Computed values

| Compound | Symmetry | Case | Functional | Remark | Phononic thermal conductivity k_ph at 200 K [W/m·K] | Phononic thermal conductivity k_ph at 400 K [W/m·K] | Phononic thermal conductivity k_ph at 600 K [W/m·K] |
|---|---|---|---|---|---|---|---|
| 3C-SiC | F4̄3m | Be substitutional on Si (BeSi), charge -2, defect conc. 1E20 cm-3, w/o free-carrier scattering | r2SCAN + T-matrix and Boltzmann transport | this method missed its lab check on dopants that give free carriers; the defect's scattering is probably a little low; the change in the bonds probably reaches beyond the atoms calculated | 671 | 280 | 180 |
| monoclinic HfO₂ | P2₁/c | F substitutional on O (FO), three-coordinate oxygen site, charge state +1, defect density 1 × 10^20 cm^-3, without electron-phonon scattering, orientationally averaged | PBEsol (partly with r2SCAN force constants) + T-matrix and Boltzmann transport | the same calculation in r2SCAN missed its lab check on dopants that give free carriers; the defect's scattering is probably a little low; the host's anharmonic force constants fit less well than usual | 20.6 | 9.25 | 6.19 |